DFT results

LaSi in Cmcm | HISS+SOC | density of states within about 0.4 eV of the Fermi level 0.547 states/eV per atom
CuAl₂O₄ spinel, Re atom occupying an Al lattice site (Re_Al), site fraction 1/8 | r2SCAN | density of states within about 0.4 eV of the Fermi level 0.316 states/eV per atom | spin polarisation near the Fermi level -42.40 % | net spin moment of the cell 4.224 μB | largest spin moment on one atom 1.327 μB